{"compound": "dried amorphous SiO2, with strained, exposed Si and 1.4 free OH per nm²", "system": "N atom (bonded to 2 H and N) of intact adsorbed N2H4, coverage 0.69 per nm²", "method": "r2SCAN+rVV10", "remark": "one small patch, and a learned potential made the glass; the surface is metastable, as it has a lower form", "N-H bond distance [angstrom]": 1.02, "r(N-N) [angstrom]": 1.46, "Δz above the uppermost heavy atom of the adsorbate-free surface [angstrom]": 0.5}
{"compound": "CHF3(ads) on clean Mo(110)", "system": "coverage 0.89 per nm², intact", "method": "rev-vdW-DF2", "remark": "the same calculation in r2SCAN+rVV10 missed its lab check", "energy of adsorption, negative when adsorption is favorable [eV]": -0.17}
{"compound": "monolayer MoS2 with 5.7 × 10¹⁴ cm⁻² of adsorbed fluorine", "system": "1.40 nm² cell", "method": "r2SCAN+rVV10", "remark": "a rebuilt layer, which a real surface needn't reach; its electronic state is in doubt", "number of broken back bonds per cell": 8}
{"compound": "In⁻ production from gas-phase InO by electron attachment with O atom loss", "method": "CCSD(T)//ωB97X-D3(BJ)", "remark": "not checked against measurements; an atom's spin-orbit lowering may be too small", "0 K thermochemical limit for the reaction [eV]": 2.99}
{"compound": "aqueous species CeF2(H2O)6⁺", "system": "dodecahedral, doublet", "method": "ωB97M-V/SMD//B3LYP-D4 with no outer waters", "highest occupied orbital eigenvalue εH [eV]": -8.255, "ε_LUMO (orbital may be diffuse) [eV]": 0.294, "solvation energy from a continuum solvent model [kJ/mol]": -472.1, "dipole moment (origin at the center of mass) [D]": 16.48}
{"compound": "oxygen interstitial at the Σ5 (310)[001] symmetric tilt GB in NiAl (CsCl structure type)", "system": "most stable interstitial site, one solute atom per 0.78 nm²", "method": "r2SCAN", "remark": "not checked against measurements", "E_segr vs interstitial solute in bulk NiAl (<0 = bound) [eV]": -2.10}
{"compound": "gas-phase dissociative ionization e⁻ + GaCl3(NHMe2) → GaCl3 + HNMe2⁺ + 2 e⁻", "method": "B2GP-PLYP-D3(BJ)//ωB97X-D3(BJ)", "remark": "not checked against measurements", "0 K thermochemical limit for the reaction [eV]": 9.87}
{"compound": "one H2 molecule on free-standing monolayer h-BN with a single N vacancy", "system": "the relaxed defect's two sides differ, and one is called the upper, in its physisorption well on the upper side", "method": "HSE06-D3(BJ) on r2SCAN+rVV10 geometries", "remark": "the molecule can also react with the sheet", "net spin magnetic moment μs [μ_B]": 1, "calculated Γ-point band gap (71-atom sheet supercell) [eV]": 1.83}
{"compound": "amorphous HfO2 with 6.7 OH per 100 Å² of surface", "system": "reaction OH* + HCOOH → O2CH* + H2O, 1.19 nm² cell, gas at 10 Pa", "method": "transition-state theory on ωB97M-V//r2SCAN+rVV10", "remark": "r2SCAN+rVV10 missed its lab check on sticking probabilities; an upper limit; no saddle was found; one patch of a glass that a learned potential made", "decadic logarithm of the reaction probability per incident molecule at 250 °C": 0.0}
{"compound": "gaseous OsO2(HCOO)(OH)", "method": "ωB97X-D3(BJ)", "dipole moment [D]": 2.92}
{"compound": "gaseous C2F5Cl", "system": "name: chloropentafluoroethane", "method": "ωB97M-V//ωB97X-D3(BJ)", "Cl 3p contribution to the hole orbital after ionisation without geometry relaxation [%]": 81, "F 2p contribution to the hole orbital after ionisation without geometry relaxation [%]": 11, "C 2p contribution to the hole orbital after ionisation without geometry relaxation [%]": 5, "RMS radius of the orbital vacated by vertical ionization [angstrom]": 1.5}
{"compound": "gas-phase ion-pair formation e⁻ + AlMe2(dmp) → AlMe(dmp)⁺ + CH3⁻ + e⁻", "system": "dmp: 3-dimethylaminopropyl", "method": "PBE0-D3(BJ)//ωB97X-D3(BJ)", "remark": "not checked against measurements", "0 K thermochemical limit for the reaction [eV]": 8.29}
{"compound": "breaking of the Si-Sn bond in a cluster model of SiGeSn, Si(OH)3-SnH3, on reaction with HF2⁻ in the aqueous phase", "system": "3 further explicit waters, etchant at 1 mol/L, associative path", "method": "r2SCAN-D4/SMD//B3LYP-D4", "remark": "this method missed its lab check; in ωB97M-V/SMD it lies below a neighboring minimum, so is no barrier from that side", "ΔG‡(TS2) with respect to the separated reactants for Si–Sn bond scission at 25 °C [kJ/mol]": 15.8}
{"compound": "reaction Ir(C2H4)(Cp)* → Ir(C2H4)* + (Cp)* on Ir(111)", "method": "harmonic transition-state theory on r2SCAN+rVV10//rev-vdW-DF2", "remark": "the same calculation in rev-vdW-DF2 missed its lab check on barriers; the barrier may be far too high, as the path may not begin at the reactant's lowest pose; DFT didn't follow the whole path", "log10 of the forward rate coefficient in s⁻¹ at 200 °C": 3.8, "log10 of the forward rate coefficient in s⁻¹ at 300 °C": 5.4, "log10 of the forward rate coefficient in s⁻¹ at 400 °C": 6.5, "log₁₀(k_−1/s⁻¹), reverse step, per site with θ = 1 for each reacting adsorbate, T = 300 °C": 1.3}
{"compound": "amorphous phase of In-Ga-Zn-O with 1:1:2 cation stoichiometry", "system": "O atom (bonded to 1 In and 3 Zn at 1.88 to 2.38 Å), defect-free, quenched sample 6", "method": "LAK on r2SCAN geometries", "remark": "such values missed their lab check; a learned potential made the glass", "¹⁷O NMR quadrupolar coupling parameter C_Q [MHz]": 1.07}
{"compound": "rhombohedral lanthanum aluminate", "system": "substitutional gold on the aluminum site (AuAl)", "method": "r2SCAN", "remark": "this charge state isn't settled", "distance between Au and its nearest neighbor O in the -2 charge state [angstrom]": 1.97, "magnitude of the Au displacement from its lattice site for defect charge -2 [angstrom]": 0.87}
{"compound": "the aqueous cleavage of the Si-N bond of Si(NH2)(OH)2-NH2 (a cluster model of silicon nitride) by HF with H3O⁺", "system": "3 further explicit waters, etchant at 1 mol/L, its parts already together, associative path", "method": "DLPNO-CCSD(T)/CBS//B3LYP-D4 plus ωB97M-V/SMD solvation", "remark": "this method missed its lab check", "reactant-complex free energy at 25 °C, referenced to the free reactants [kJ/mol]": -21.3, "ΔG‡(TS1) vs. separated reactants (Si–O formation, 25 °C) [kJ/mol]": -8.9, "ΔG(INT1, adduct) at 25 °C relative to separated reactants [kJ/mol]": -35.9, "Gibbs free energy of TS2 (2 H transfers) relative to the separated reactants at 25 °C [kJ/mol]": -23.2, "free energy of intermediate 2 (an adduct) with respect to the isolated reactants at 25 °C [kJ/mol]": -92.9, "ΔG of TS3 vs. separated reactants (Si-F bond forming, 3 H transfers, 25 °C) [kJ/mol]": -45.0}
{"compound": "V2GaC", "space_group": "#194", "method": "r2SCAN", "remark": "not checked against measurements", "open-sheet share of the Fermi surface area [%]": 96, "closed electron pockets, proportion of FS area [%]": 4}
{"compound": "gas-phase ion-pair formation e⁻ + W(SiMe3)F5 → W(SiMe3)F4⁺ + F⁻ + e⁻", "method": "r2SCAN-D4//ωB97X-D3(BJ)", "remark": "not checked against measurements; a ground state's spin is unsure", "0 K thermochemical limit for the reaction [eV]": 8.75}
{"compound": "amorphous Al2O3 with 7.2 OH per 100 Å² of surface", "system": "reaction O-H* + AsH3 → O-AsH2* + H2, 1.11 nm² cell, gas at 10 Pa", "method": "transition-state theory on r2SCAN+rVV10", "remark": "this method missed its lab check on sticking probabilities; a lower path may exist; one patch of a glass that a learned potential made; the slab has a lower form", "Ea(from adsorbed state, 250 °C) in the Arrhenius rate law [eV]": 1.82, "base-10 logarithm of the Arrhenius A factor for reaction from the adsorbed precursor state in s⁻¹ at 250 °C": 11.1, "log k (base 10, k in s⁻¹) for the surface reaction from the adsorbed state at 250 °C": -6.4, "decadic logarithm of the reaction probability per incident molecule at 250 °C": -18.7}
{"compound": "interstitial O2 in amorphous In-Zn-O (In:Zn = 5:1)", "system": "charge 0, as a triplet O2 molecule, with O bonded to no metal, and O bonded to no metal", "method": "r2SCAN", "remark": "a learned potential made the glass", "d(O–O) [angstrom]": 1.210, "highest local vibrational mode frequency of the defect (harmonic, frozen host) [cm-1]": 1543, "average partial charge of that oxygen from Bader analysis [e]": -0.07}
{"compound": "ruthenium aluminide (RuAl)", "space_group": "#221", "system": "γ-line for a rigid shift of 1/2[1-11] on the (110) plane, under 2% tensile biaxial strain in the plane", "method": "RPBE on r2SCAN geometries", "remark": "not checked against measurements", "unstable stacking fault energy γ_usf with in-plane relaxation also allowed [mJ/m²]": 878}
{"compound": "amorphous InGaZnO4 of low density (5.24 g/cm³)", "system": "Zn atom (with a share of the trapped electrons; neighbours O at 1.92, 1.95 and 2.41 Å; nearest metal Ga at 2.57 Å; 1.67 Å from the defect) at an O vacancy (charge 0; the missing O was bonded to 1 In, 2 Ga and 1 Zn; nearest metals Zn at 1.7 Å, Ga at 1.8 Å, Ga at 1.9 Å, In at 2.5 Å and Zn at 3.7 Å)", "method": "r2SCAN", "remark": "not checked against measurements; a learned potential made the glass; with the core hole its sign may differ", "initial-state Zn 1s core-level binding energy shift relative to the Zn average in the defect-free film [eV]": 0.77, "Zn 1s binding energy shift in the initial-state approximation, relative to the same atom without the defect [eV]": 0.50}
{"compound": "F adatom on freestanding monolayer 1T-PtSe2", "method": "HSE06", "remark": "such sites, shapes and spins missed their lab check", "elevation of the fluorine atom above the sheet's outer plane of atoms with charge 0 [angstrom]": 1.49, "F Bader charge, charge state 0 [e]": -0.65, "spin magnetic moment per supercell, charge state -1 [μ_B]": 0.0, "shortest F–Se interatomic distance at charge -1 [angstrom]": 2.45, "elevation of the fluorine atom above the sheet's outer plane of atoms with charge -1 [angstrom]": 1.27, "F Bader charge, charge state -1 [e]": -0.75}